Simulation summary

| Compound | Case | Functional | Remark | Result |
|---|---|---|---|---|
| gaseous IrF2Cl⁺ | quartet, cation of: chlorodifluoroiridium | ωB97M-V//ωB97X-D3(BJ) | a ground state's spin is unsure | electronic energy of the doublet relative to the quartet 0.07 eV |
| gaseous MoHF2 | name: difluorohydridomolybdenum | PBE0-D3(BJ)//ωB97X-D3(BJ) | the doublet is spin-contaminated, so the true gap may differ much | electronic energy of the doublet relative to the quartet 0.55 eV |
| gaseous Co(EtCp)⁺ | quartet, cation of: (ethylcyclopentadienyl)cobalt | PBE0-D3(BJ)//ωB97X-D3(BJ) | the doublet is spin-contaminated, so the true gap may differ much | electronic energy of the doublet relative to the quartet 0.36 eV |
| gaseous RhCl2Br⁺ | quartet, cation of: bromodichlororhodium | ωB97M-V//ωB97X-D3(BJ) | a ground state's spin is unsure | electronic energy of the doublet relative to the quartet 0.02 eV |
| gaseous Mo(O)H | name: hydridooxomolybdenum | B2GP-PLYP-D3(BJ)//ωB97X-D3(BJ) | the doublet is spin-contaminated, so the true gap may differ much | electronic energy of the doublet relative to the quartet 0.38 eV |
| gaseous W(OH)2⁻ | quartet, anion of: dihydroxotungsten | r²SCAN-D4//ωB97X-D3(BJ) | the doublet is spin-contaminated, so the true gap may differ much | electronic energy of the doublet relative to the quartet 0.18 eV |
| gaseous WH2F2⁻ | quartet, anion of: difluorodihydridotungsten | ωB97M-V//ωB97X-D3(BJ) | a ground state's spin is unsure | electronic energy of the doublet relative to the quartet 0.09 eV |
| gaseous VO(OMe)⁻ | quartet, anion of: methoxooxovanadium | B2GP-PLYP-D3(BJ)//ωB97X-D3(BJ) | the doublet is spin-contaminated, so the true gap may differ much | electronic energy of the doublet relative to the quartet 0.42 eV |
| gaseous Nb(SH)2 | name: bis(sulfanyl)niobium | B2GP-PLYP-D3(BJ)//ωB97X-D3(BJ) | the doublet is spin-contaminated, so the true gap may differ much | electronic energy of the doublet relative to the quartet 0.38 eV |
| gaseous PtS⁺ | quartet, cation of: platinum monosulfide | r²SCAN-D4//ωB97X-D3(BJ) | the doublet is spin-contaminated, so the true gap may differ much | electronic energy of the doublet relative to the quartet 0.07 eV |
| gaseous Mo(EtCp)(NO)⁻ | quartet, anion of: (ethylcyclopentadienyl)(nitrosyl)molybdenum | PBE0-D3(BJ)//ωB97X-D3(BJ) | the doublet is spin-contaminated, so the true gap may differ much | electronic energy of the doublet relative to the quartet 0.41 eV |
| gaseous TiCp | name: (cyclopentadienyl)titanium | ωB97M-V//ωB97X-D3(BJ) | the doublet is spin-contaminated, so the true gap may differ much; a ground state's spin is unsure | electronic energy of the doublet relative to the quartet 0.08 eV |
| gaseous RuCl3 | name: ruthenium trichloride | B2GP-PLYP-D3(BJ)//ωB97X-D3(BJ) | - | electronic energy of the doublet relative to the quartet 0.44 eV; sextet–quartet electronic energy gap, E(sextet) − E(quartet) 0.38 eV |
| gaseous WOF | name: fluorooxotungsten | ωB97M-V//ωB97X-D3(BJ) | the doublet is spin-contaminated, so the true gap may differ much | electronic energy of the doublet relative to the quartet 0.39 eV |
| gaseous FeH2(CO)4⁺ | quartet, rearranged, cation of: tetracarbonyldihydridoiron | PBE0-D3(BJ)//ωB97X-D3(BJ) | a ground state's spin is unsure | electronic energy of the doublet relative to the quartet 0.15 eV |
| gaseous RuH2⁺ | quartet, rearranged, cation of: ruthenium dihydride | r²SCAN-D4//ωB97X-D3(BJ) | the doublet is spin-contaminated, so the true gap may differ much | electronic energy of the doublet relative to the quartet 0.58 eV |
| gaseous Co(tBu-dad) | name: (1,4-di-tert-butyl-1,4-diazabutadiene)cobalt | ωB97M-V//ωB97X-D3(BJ) | the doublet is spin-contaminated, so the true gap may differ much; a ground state's spin is unsure | electronic energy of the doublet relative to the quartet -0.03 eV |
| gaseous ZrCpCl⁻ | quartet, anion of: chloro(cyclopentadienyl)zirconium | PBE0-D3(BJ)//ωB97X-D3(BJ) | the doublet is spin-contaminated, so the true gap may differ much; a ground state's spin is unsure | electronic energy of the doublet relative to the quartet 0.23 eV |
| gaseous MoCpH⁺ | quartet, cation of: (cyclopentadienyl)hydridomolybdenum | B2GP-PLYP-D3(BJ)//ωB97X-D3(BJ) | - | electronic energy of the doublet relative to the quartet 0.12 eV |
| gaseous IrCp(OH2)⁻ | quartet, in loosely held pieces, anion of: aqua(cyclopentadienyl)iridium | r²SCAN-D4//ωB97X-D3(BJ) | - | electronic energy of the doublet relative to the quartet 0.14 eV |
| gaseous MoCpH2 | name: (cyclopentadienyl)dihydridomolybdenum | r²SCAN-D4//ωB97X-D3(BJ) | - | electronic energy of the doublet relative to the quartet 0.21 eV |
| gaseous Mo(NtBu)(NMe2) | name: (tert-butylimido)(dimethylamido)molybdenum | r²SCAN-D4//ωB97X-D3(BJ) | the doublet is spin-contaminated, so the true gap may differ much | electronic energy of the doublet relative to the quartet 0.50 eV |
| gaseous MnI(CO)2⁻ | quartet, anion of: dicarbonyliodomanganese | ωB97M-V//ωB97X-D3(BJ) | the doublet is spin-contaminated, so the true gap may differ much; spin-contaminated | electronic energy of the doublet relative to the quartet 0.43 eV |